We ran DFT (LDA) on a sheet of CdAt2 (R-3m) (4 layers) and found that its ionization energy is 5.84 eV.
When the (010) surface of Mg2CdZnSe4 (Cm) (6.3 Å film) is calculated with r2SCAN+D3(BJ), the ionization energy is 6.21 eV.
We ran HISS on Pb₃S₂Se(010) (Immm) (12.0 Å film) and found that its ionization energy is 5.00 eV.
When AgTeI(010) (C2/m) (4.2 Å film) is calculated with HISS+SOC, the ionization energy is 5.87 eV.
When ordered Ba₀.₅Sr₀.₅Te(110) (P4/mmm) (13.6 Å film) is calculated with DFT-r2SCAN, the ionization energy is 4.55 eV.
We ran DFT-HSE06 on Bi₂Ba₅O₂(010) (C2/m) (5.5 Å film) and found that its ionization energy is 2.06 eV.
We ran HISS on a (100) film of CaBi2F8 (about 8 Å thick (on the ordered crystal's own axes), with H for the outermost F) and found that its ionization energy is 6.79 eV.
When a free-standing 2D crystal of Bi₅SbS₂Te₇ (Cm) (2 layers) is calculated with HISS (remark: doubtful), the ionization energy is 5.74 eV.
When AgScSe₂(101̄0) (P3̄m1) (16.7 Å film) is calculated with DFT-PBEsol, the ionization energy is 5.27 eV.
When TaKN₂(110) (I4̄2d) (6.1 Å film) is calculated with SCAN+rVV10, the ionization energy is 3.56 eV.
We ran AM05 on CuNaBrI(112̄0) (P3m1) (10.8 Å film) and found that its ionization energy is 4.28 eV.
We ran r2SCAN+D3(BJ) on a free-standing 2D crystal of MoSSe (Pnnm) (2 layers) and found that its ionization energy is 5.43 eV.
When substitutional O on the Cl site in a sheet of TeAsCl (1 in 12) is calculated with HSE12s (remark: doubtful), the ionization energy is 5.64 eV.
When a free-standing 2D crystal of SnMgO₂ (Pmm2) (2 layers) is calculated with DFT-r2SCAN (remark: doubtful), the ionization energy is 3.85 eV.
When PtSnS₂Te₂(010) (Imm2) (7.8 Å film) is calculated with DFT-r2SCAN, the ionization energy is 5.30 eV.
We ran DFT (LDA) on Se substituting for S in a sheet of YZnPS (1 in 8) and found that its ionization energy is 6.31 eV.
When Al₅Ga₂N₇(001) (C2/m) (12.8 Å film) is calculated with SCAN+rVV10, the ionization energy is 5.49 eV.
We ran r2SCAN+D3(BJ) on NbRhO₄(010) (P2/c) (11.4 Å film) and found that its ionization energy is 6.77 eV.
We ran r2SCAN+rVV10 on a free-standing 2D crystal of TiZrHfS₆ (Cm) (1 layer) and found that its ionization energy is 6.51 eV.
We ran DFT-r2SCAN on the (100) surface of Pb4STe3 (C2/m) (14.5 Å film) and found that its ionization energy is 5.37 eV.
We ran WC on ordered Mg₀.₅Hg₀.₂₅Zn₀.₂₅S(100) (I4̄2m) (11.3 Å film) and found that its ionization energy is 5.36 eV.
When the (010) surface of BaCaSi (Pnma) (7.5 Å film) is calculated with DFT-PBEsol, the ionization energy is 2.84 eV.
We ran HSE12 on tetragonal yttrium orthoniobate(001) (8.2 Å film) and found that its ionization energy is 8.68 eV.
When a sheet of In3GaTe2Se2 (Pm) (2 layers) is calculated with DFT (LDA) (remark: doubtful), the ionization energy is 5.54 eV.
When BaTeI(010) (Immm) (13.0 Å film) is calculated with DFT-PBEsol, the ionization energy is 4.80 eV.
We ran vdW-DF2 on a neutral vacant Hf site (site 1 of 2) in a sheet of PtHf₃S₈ (36-atom cell) and found that its ionization energy is 5.92 eV.
When a sheet of Pd3V2S8 (P-3m1) (2 layers) is calculated with HSE06+D3, the ionization energy is 7.44 eV.
When a sheet of TiMo2S5Se is calculated with rMS-RPBEl (remark: doubtful), the ionization energy is 5.89 eV.
When a sheet of CdSn2O2Br2 (C2/m) (1 layer) is calculated with rVV10, the ionization energy is 6.01 eV.
We ran DFT-PBEsol on the (010) surface of BeCd2SeTe2 (Imm2) (4.3 Å film) and found that its ionization energy is 4.89 eV.
We ran BLYP on barium metatantalate(112̄0) (P3̄1m) (5.3 Å film) and found that its ionization energy is 5.82 eV.
We ran DFT-PBEsol on ordered Hg₀.₅Zn₀.₅Te(110) (I4̄2d) (6.7 Å film) and found that its ionization energy is 5.07 eV.